| crystal | space group | system | functional | remark | result |
|---|---|---|---|---|---|
| ordered Rb0.5K0.5CdCl2Br | I4/mmm | - | AM05 | - | hole mass (harmonic mean over directions) 0.524 m_e; shear modulus (Hill average) 12.66 GPa; Young's modulus (Hill average) 33.27 GPa; highest zone-centre vibration of the computed cell 257.2 cm⁻¹; Poisson's ratio (Hill average) 0.314; longitudinal speed of sound in a polycrystal 3.595 km/s |
| AuIn2Ti | P4/mmm | -2.4% [001] uniaxial strain | PET-OMat-S (machine-learned potential) | - | energy relative to the unstrained cell 2.938 meV/atom; uniaxial stress, positive in tension -1.736 GPa |
| BaMnSb | P4/nmm | - | SevenNet-0 (machine-learned potential) | not the ground state | lowest optical phonon at the zone centre (negative if imaginary) 42.93 cm⁻¹ |
| O6PbRuSc2 | R3 | biaxially strained by +2% in the (0001) plane | SevenNet-l3i5 (machine-learned potential) | - | lowest optical phonon at the zone centre (negative if imaginary) 78.72 cm⁻¹ |